Compound & Case & Theory & Remark & Zn 1s binding energy shift without final-state effects, relative to the Zn average in the defect-free film [eV] & Initial-state Zn 1s core-level binding energy shift relative to the same atom in the defect-free structure [eV] \\
\hline
amorphous InGaZnO4 (cooled at 270 K/ps) & Zn atom (bonded to 4 O; to 5 O without the defect; 2.47 Å from the defect) at interstitial H (charge -1; as a hydroxyl; nearest metals Zn at 2.5 Å, In at 2.5 Å, In at 2.7 Å, Zn at 2.7 Å and Zn at 2.8 Å) & r²SCAN & not checked against measurements; a learned potential made the glass; the structure isn't a minimum in HSE06; it may ionize in a larger cell; metals trap two of the electrons, and in HSE06 such forms are almost never as stable as charge +1; includes a lasting rearrangement of the glass; without the cell's charged background, about 0.2 eV higher per unit of positive charge; with the core hole its sign may differ & 0.60 & 0.25 \\